Compound  Space group  Functional  Result
SrGe(BO$_3$)$_2$  R$\bar{3}$  r²SCAN  electronic permittivity 3.05; lowest optical vibration at Γ 130 cm⁻¹; highest vibration at Γ, with the longitudinal shift 1406 cm⁻¹
CuSi$_2$P$_3$  Cmc2$_1$  HSEsol  electronic permittivity 11.10; lowest optical vibration at Γ 88 cm⁻¹; highest vibration at Γ, with the longitudinal shift 558 cm⁻¹
SrAgP  P6$_3$/mmc  r²SCAN  electronic permittivity 10.90
CsYSnS$_4$  P$\bar{1}$  HSEsol  electronic permittivity 4.44; lowest optical vibration at Γ 36 cm⁻¹; highest vibration at Γ, with the longitudinal shift 343 cm⁻¹